First-principles data

Ra2Cu2NpS5 (C2/m) by r2SCAN meta-GGA → number of 3d electrons per copper atom in filled states 9.7, Cu 3d-band center vs. VBM (occupied states) -1.93 eV, number of 6d electrons per neptunium atom in filled states 2.4, number of 5f electrons per neptunium atom in filled states 4.0, Np 5f-band center vs. VBM (occupied states) -1.07 eV, number of 3p electrons per sulfur atom in filled states 5.0
monoclinic YScI<sub>6</sub> (C2, no. 5) by r2SCAN+rVV10 → m<sub>dh</sub>* 2.0 m₀, N<sub>V</sub> (300 K) 6.8e+19 per cm³, valence-band separation E<sub>v1</sub> − E<sub>v2</sub> 0.00 eV
orthorhombic Sc<sub>3</sub>ZnC<sub>4</sub> (Immm, no. 71) by r2SCAN meta-GGA (remark: metallic, and in good metals electrons carry most of the heat) → Pugh's ratio B/G 1.35, longitudinal wave speed c<sub>L</sub> 8.45 km/s, S-wave velocity V<sub>S</sub> 5.15 km/s, average sound velocity 5.69 km/s, Debye temperature T<sub>D</sub> 747 K, lower limit of lattice thermal conductivity 2.0 W/m-K
triclinic CsV<sub>2</sub>I<sub>8</sub> (P-1, no. 2) by r2SCAN+U+rVV10 → theoretical energy gap for the semiconducting spin direction 2.98 eV